| Compound | Space group | System | Theory | Energy cost of the most favourable interchange of one magnesium atom and one strontium atom [eV] |
|---|---|---|---|---|
| tetragonal SrMg$_2$Si$_2$ | I4/mmm, tetragonal | elements: Mg and Sr | r2SCAN | 3.36 |